SiO₂ with the CAN topology at 480 K and 6 bar, SF₆/N₂ mixture with 10% SF₆, desorption pressure 0.02 bar by the DFT code (rVV10) => desorption percentage 41.0 %
AFI-type AlPO4 at 370 K and 5 bar, 10% SF6 in N2, emptied to 0.02 bar by PBE-D4 => desorption percentage 38.3 %